First-principles data

LAK on r²SCAN geometries run on a-InGaZnO4 (cooling rate 270 K/ps), O atom (bonded to 1 In, 1 Ga and 2 Zn; 3.85 Å from the defect) at interstitial H (charge -1; as H on metal; nearest metals Zn at 1.7 Å, In at 1.9 Å, Zn at 2.6 Å, Ga at 2.8 Å and Ga at 3.0 Å) (remark: such values missed their lab check; a learned potential made the glass; usually not the lowest form at this charge) finished: ¹⁷O C_Q = 3.98 MHz